| Compound | Symmetry | Theory | Small-sphere absorption in water over the 400–700 nm range [μm²/μm³] | Small-sphere absorption in water over the 700–1350 nm range [μm²/μm³] |
|---|---|---|---|---|
| rhombohedral BaPd$_2$Si | R-3m, no. 166 | r2SCAN | 31 | 4.7 |
| tetragonal Y$_2$RhSi$_2$ | P4/mbm, no. 127 | r2SCAN | 13 | 5.7 |
| tetragonal Y$_4$Te$_7$ | P-42m, no. 111 | r²SCAN+rVV10 | 6.3 | 13 |
| orthorhombic MgZr$_3$N | Pmmm, no. 47 | r2SCAN | 17 | 4.7 |
| orthorhombic La$_3$Ni$_2$Pt$_2$Ge$_4$ | Immm, no. 71 | r2SCAN | 16 | 8.1 |
| orthorhombic NiCu$_5$Zn$_6$ | Cmmm, no. 65 | r2SCAN | 29 | 1.4 |
| tetragonal Pd$_6$AuAl | P4/mmm, no. 123 | r2SCAN | 20 | 4.4 |
| Ti6Si2S | P-62m | r2SCAN | 15 | 3.6 |